First-principles data

LDA run on Ge4Si5Sn (R3m) finished: formation energy per atom = 0.1 eV/atom
SevenNet-0 (machine-learned potential) run on Janus PtSSe, 2D form, 1-layer (remark: doubtful: it includes the strain energy of another functional's geometry) finished: formation energy per atom = -0.3 eV/atom